DFT results

We ran r2SCAN on HSE06 geometries on La on Hf's site next to interstitial Cu in monoclinic HfO2 (space group P21/c) (charge +1, spin 1/2, about C1 symmetry, nucleus: Cu with 4 O at 1.91 to 1.92 Å and 2 Hf at 2.56 Å, part of the defect and with the most spin) (remark: not checked against measurements) and found that its ⁶³Cu quadrupole coupling constant C<sub>Q</sub> is 9.22 MHz.
We ran PBEsol on HSE06 geometries on Cu on Zn's site next to Li on Zn's site in wurtzite ZnO (space group P63mc) (charge -1, spin 1/2, about Cs symmetry, nucleus: Cu with 4 O at 1.86 to 2.02 Å, part of the defect and with the most spin) (remark: not checked against measurements) and found that its ⁶³Cu quadrupole coupling constant C<sub>Q</sub> is -90.3 MHz.